Computed values

Formula	Space group	System	Method	Remark	Highest Γ-point phonon frequency [1/cm]
orthorhombic Ti₂N₂O	Imm2, No. 44	on the lattice of Ge2N2O	PBEsol	without LO-TO splitting	870
orthorhombic GeSiO₄	Cmmm, No. 65	+1.2% uniaxial strain along [001]	PBEsol	without LO-TO splitting	869